First-principles data

We ran r2SCAN+U on TiEuPrO4 [Pca21] and found that its crystallographic density D_x is 6.64 g/cc and its energy relative to competing phases is 70 meV/atom.
We ran DFT (r2SCAN) on MnGe2O6 [P42/mnm] and found that its site magnetic moment (max.) is 2.48 μ_B, its saturation magnetisation μ_0M_s is 0.00 T and its energetic preference for ferromagnetism over the lowest-lying alternative ordering is -1 meV per magnetic atom.
We ran r2SCAN+rVV10 on Ta4Sn2MnLi2S9 [R3m] and found that its energy gain ΔE of the spin-spiral (SS) state vs. the lowest collinear state is 38.1 meV per magnetic atom, its turn angle per unit length of the magnetic spiral is 358 ° per nm, its real-space periodicity of the spiral magnetic order is 10 angstrom and its canting angle from collinear alignment of the spin spiral's closest spins that rotate relative to each other is 60 degrees.
When yttrium metaborate (YB3O6) [C2/c] is calculated with r2SCAN+rVV10, the total magnetic moment per atom is 0.00 μB/atom.
When CoMo2As3 [P63/mmc] is calculated with r2SCAN+rVV10, the site magnetic moment (max.) is 0.23 μ_B, the saturation magnetisation μ_0M_s is 0.00 T and the absolute spin polarisation at the Fermi level is 0.00 %.
When Al2BN3 [P21] (spin-unpolarized) is calculated with DFT (r2SCAN), the heat of formation is -1.48 eV atom⁻¹.
We ran DFT (r2SCAN) on Ba2In2SnN4 [C2/m] and found that its V/N is 22.5 Å3/atom.
We ran DFT (r2SCAN) on the (114) face of NiZr4Si4 [C2/m] (spin-unpolarized) and found that its surface formation energy is 1.90 J/m2.
We ran r2SCAN+rVV10 on IrScBiO6 [Pnc2] and found that its heat of formation is -1.76 eV atom⁻¹.
We ran r2SCAN+rVV10 on the (010) face of Nb2CuBr2F12 [P-1] and found that its surface formation energy is 0.16 J/m2.
We ran DFT (r2SCAN) on InMn2 [I4/mmm] and found that its total magnetic moment per atom is 0.00 μB/atom.
We ran DFT (r2SCAN) on RuCoSr6Si [P63/mmc] and found that its heat of formation is -0.10 eV atom⁻¹.
We ran r2SCAN+rVV10 on PdS2 [P2/m] (no spin) and found that its heat of formation is -0.26 eV atom⁻¹. When PdS2 (Pbca) is measured, the formation enthalpy is -81.2 kJ/mol, or -0.281 eV/atom (298 K).
We ran DFT (r2SCAN) on the (101) face of SnZr2O2 [I4/mmm] and found that its surface formation energy is 1.14 J/m2.
We ran r2SCAN+U on sodium nickel orthophosphate (NaNiPO4) [Cc] and found that its crystallographic density D_x is 3.83 g/cc.
When Sr2Ge2Si [C2/m] is calculated with DFT (r2SCAN), the crystallographic density D_x is 4.13 g/cc, the energy relative to competing phases is -15 meV/atom, the cohesive energy (E_coh) is 3.81 eV atom⁻¹ and the density of states at the Fermi energy is 0.14 per eV per atom.
We ran r2SCAN+U on Cu3NaO4 [Pm-3n] and found that its V/N is 10.0 Å3/atom.
When BiAuRb2 [Cmcm] is calculated with DFT (r2SCAN), the V/N is 39.8 Å3/atom.
We ran r2SCAN+rVV10 on Bi3W [R-3m] and found that its crystallographic density D_x is 11.92 g/cc, its energy relative to competing phases is 369 meV/atom, its cohesive energy (E_coh) is 3.64 eV atom⁻¹ and its density of states at the Fermi energy is 0.54 per eV per atom.
When PbSn3Te4 [Pm-3m] is calculated with r2SCAN+rVV10, the total magnetic moment per atom is 0.00 μB/atom.
We ran DFT (r2SCAN) on Co12Ce2P7 [P-6] and found that its V/N is 12.1 Å3/atom.
When Zr2AlSe6 [C2/m] is calculated with r2SCAN+rVV10, the crystallographic density D_x is 4.85 g/cc, the energy relative to competing phases is 58 meV/atom, the cohesive energy (E_coh) is 4.83 eV atom⁻¹ and the density of states at the Fermi energy is 0.28 per eV per atom.
When WYB4 [Cmmm] is calculated with DFT (r2SCAN), the heat of formation is -0.63 eV atom⁻¹.
When LaCI [C2/m] is calculated with r2SCAN+rVV10, the V/N is 28.4 Å3/atom.